* KVMoF6 [P312, No. 149]: r²SCAN+U potassium electric field gradient (Vzz) -1.72 ×10²¹ V/m², EFG asymmetry (K) 0.00, magnitude of the K quadrupole coupling constant 2.51 MHz, frequency of the uppermost K NQR line 1.25 MHz, vanadium electric field gradient (Vzz) 0.68 ×10²¹ V/m², EFG asymmetry (V) 0.00
* Ca2Ti3O8 [P6_3mc, No. 186]: r²SCAN titanium electric field gradient (Vzz) 6.09 ×10²¹ V/m², EFG asymmetry (Ti) 0.23, magnitude of the Ti quadrupole coupling constant 36.4 MHz, frequency of the uppermost Ti NQR line 7.75 MHz